Computed values

| Crystal | Space group | Method | Remark | Cd2SSe–Cd2STe mixing energy (P3m1 endmembers as reference) [meV atom⁻¹] |
|---|---|---|---|---|
| monoclinic Cd4S2TeSe | Pm, no. 6 | PET-OMAD-S (machine-learned potential) | - | 2.038 |
| trigonal Cd6S3TeSe2 | P31m, no. 157 | revPBE | doubtful: it includes the strain energy of another functional's geometry | 0.422 |